Computed values

The reaction O-AlMeCl* + H → O-AlCl* + CH4 (ligand's removal by a hydrogen atom; following O-H* + AlMe2Cl → O-AlMeCl* + CH4; the grafted Al is bonded to one O and one OH of the surface) on hydroxylated α-cristobalite SiO₂(101) (single silanols, 4.9 OH/nm²) (simulation box cross-sectional area: 1.63 nm2) was studied in r2SCAN+rVV10 (remark: not checked against measurements), where its activation barrier (from the adsorbed state) equals 0.87 eV, its transition-state energy (relative to the separated reactants) equals 0.79 eV, its reverse barrier (from the adsorbed products) equals 1.86 eV and its overall barrier (largest rise from any state to a later one, desorption included) equals 0.87 eV.